Calculated properties

At the PET-OMat-S (machine-learned potential) level, C15 TaV2 in Fd-3m shows a formation energy of -0.12 eV per atom.